{"compound": "(110)-oriented TiIrCoSi surface", "space_group": "F-43m, cubic", "system": "4.2 Å thin film", "method": "DFT (r2SCAN)", "remark": "not the ground state", "work function φ [eV]": 4.27}
{"compound": "(11-20)-oriented SrPdP surface", "space_group": "P6_3/mmc, hexagonal", "system": "4.1 Å thin film", "method": "TM", "work function φ [eV]": 3.13}
{"compound": "AgP2VS6", "system": "two-dimensional crystal", "method": "DFT-PBEsol", "remark": "not the ground state", "work function φ [eV]": 5.46}
{"compound": "WSnS2Se2", "space_group": "Cm, monoclinic", "system": "two-dimensional crystal, 1-layer slab", "method": "r2SCAN-L", "remark": "doubtful", "work function φ [eV]": 5.69}
{"compound": "(010)-oriented CrPtNi3 surface", "space_group": "C2/m, monoclinic", "system": "7.2 Å thin film", "method": "DFT (r2SCAN)", "work function φ [eV]": 4.93}
{"compound": "(11-20)-oriented MoAs surface", "space_group": "P-6m2, hexagonal", "system": "8.3 Å thin film", "method": "DFT (LDA)", "work function φ [eV]": 4.79}
{"compound": "Nb2WMo6", "space_group": "C2/m", "system": "(100) surface, 12.1 Å film", "method": "WC", "work function φ [eV]": 3.65}
{"compound": "Cu2Sb2Se5", "space_group": "C2/m, monoclinic", "system": "two-dimensional crystal, 2 monolayers", "method": "r2SCAN+D3(BJ)", "work function φ [eV]": 5.59}
{"compound": "(100)-oriented Ni2CuIn surface", "space_group": "I-4m2, tetragonal", "system": "3.7 Å thin film", "method": "DFT (r2SCAN)", "work function φ [eV]": 4.42}
{"compound": "(0001)-oriented Sc2Hf2Co3 surface", "space_group": "R-3m, rhombohedral", "system": "14.0 Å thin film", "method": "hybrid DFT (HSE06)", "work function φ [eV]": 2.96}
{"compound": "(110)-oriented Mg3PdZn surface", "space_group": "C2/m, monoclinic", "system": "8.7 Å thin film", "method": "hybrid DFT (HSE06)", "work function φ [eV]": 3.45}
{"compound": "(010)-oriented Au2Al surface", "space_group": "Cmc2_1, orthorhombic", "system": "8.9 Å thin film", "method": "DFT (r2SCAN)", "work function φ [eV]": 4.70}